- trigonal Sc6Sn2O [P-3m1], neutral Sc antisite on the Sn site (Sc_Sn), 27-atom cell: DFT-r2SCAN average outward displacement of the defect's nearest neighbors -0.013 Å, maximum change in position of a host atom 0.073 Å
- tetragonal NaAuC2 [P4/mmm]: PET-OMat-S (machine-learned potential) average volume per atom 18.9 Å^3/atom
- trigonal SnSiBi2Te6 [P31m]: mBJ directionally averaged hole effective mass (harmonic mean) 0.428 m_e
- tetragonal Zr3Fe2Ir [P4/mmm]: PBEsol+DMFT largest long-lived d-shell local moment in the paramagnetic state 0.633 μ_B, largest instantaneous d-electron local moment 1.805 μ_B, quasiparticle mass enhancement 1.759
- A15 V3Pd [Pm-3n], Mo substitutional on vanadium (Mo_V), 1 in 24: rMS-RPBEl D(E) averaged from about 0.4 eV below to about 0.4 eV above E_F 1.275 states/eV per atom
- trigonal Hf6GeAs2 [P31m], Nb substitutional on Hf (Nb_Hf) (12-fold site), 1 in 18: DFT-PBEsol substitution energy E_sub 0.42 eV
- hexagonal GdCd2 [P6/mmm]: DFT-HSE06 D(E) averaged from about 0.2 eV below to about 0.2 eV above E_F 0.506 states/eV per atom, DOS spin polarization near E_F 27.70 %, maximum spin magnetic moment on a single atom 7.436 μ_B
- (010)-oriented monoclinic Mg2CdO3 surface [Cc], 15.1 Å film: DFT-r2SCAN surface energy per unit area 1.25 J m-2